DFT results

formula; space group; theory; energy offset between the first and second valence bands [eV]
K4Nb2Si8O23; P-1; r2SCAN; 0.02
C12H17N3O7; P-1; r²SCAN+rVV10; 0.21
cristobalite-He II (HeSiO2); -; r2SCAN; 0.00
C4H7N8NaO3; P-1; r²SCAN+rVV10; 0.10